Simulation summary

Formula & Symmetry & Method & HSE06 mean altermagnetic band splitting [eV] \\
\hline
PbFeF₅ & C2/c & a study of an altermagnet's splitting in HSE06 (with r2SCAN+U's k-mesh correction) & 0.098 \\
LiLaRhO₄ & I4/mcm & a test of r2SCAN's magnetic order (no splitting calculated) & 0.000 \\